DFT results

TlHCl (I4/mmm, No. 139) / LDA (remark: doubtful) / direction-averaged hole mass mh (harmonic mean) 0.774 m_e
Ba2MgO3 (Immm, No. 71) / PBEsol (remark: doubtful) / direction-averaged hole mass mh (harmonic mean) 1.464 m_e
HfSi5C6 (R3, No. 146) / r2SCAN / direction-averaged hole mass mh (harmonic mean) 1.064 m_e
BeZn3SeTeS2 (Pmm2, No. 25) / PBEsol (remark: doubtful) / direction-averaged hole mass mh (harmonic mean) 0.453 m_e
Hg3Mg3ZnSe7 (R3, No. 146) / PBEsol / direction-averaged hole mass mh (harmonic mean) 0.222 m_e / arithmetic mean of the Voigt and Reuss shear moduli 15.91 GPa / Young's modulus E in the Hill approximation 43.24 GPa / C11 77.28 GPa / C12 40.46 GPa / C13 35.23 GPa
Au2CuPS4 (I-4, No. 82) / LDA / direction-averaged hole mass mh (harmonic mean) 0.673 m_e
La2GeCN4F2 (C2/m, No. 12) / vdW-DF-C09 / direction-averaged hole mass mh (harmonic mean) 0.848 m_e
thortveitite-type cobalt pyroarsenate / PBEsol+U+SOC (remark: doubtful) / direction-averaged hole mass mh (harmonic mean) 3.022 m_e
Cd4S3Te (P3m1, No. 156) / r2SCAN / direction-averaged hole mass mh (harmonic mean) 0.271 m_e
CaYAgS3 (C2/m) / r2SCAN+D3(BJ)-ATM (remark: doubtful) / direction-averaged hole mass mh (harmonic mean) 0.485 m_e
SrPdF6 (Fm-3m, No. 225) / r2SCAN (remark: doubtful) / direction-averaged hole mass mh (harmonic mean) 5.850 m_e
YSc2Al3N6 (P-3m1, No. 164) / r2SCAN+rVV10 / direction-averaged hole mass mh (harmonic mean) 0.447 m_e
Na2BaO2 (P-3m1, No. 164) / LDA (remark: doubtful) / direction-averaged hole mass mh (harmonic mean) 2.056 m_e
MgCd2SeTe2 (Cm) / r2SCAN+rVV10 / direction-averaged hole mass mh (harmonic mean) 0.313 m_e
ZnMoN2 (P63/mmc, No. 194) / SOGGA11 / direction-averaged hole mass mh (harmonic mean) 0.757 m_e
Ag2CuVTe4 (P-42m, No. 111) / OFR2 / direction-averaged hole mass mh (harmonic mean) 0.547 m_e